DFT results

At the r²SCAN level, a dilute As solute in rutile RuO2 (remark: it replaces Ru; with a chemical potential of -1.38 eV for the replaced atom) shows a heat of solution with respect to the pure elemental solute of -1.62 eV. According to r²SCAN, a dilute Co solute in AlTi3N4 in Pm-3m (remark: it replaces Al; with a chemical potential of -2.23 eV for the replaced atom) has a heat of solution with respect to the pure elemental solute of -1.95 eV.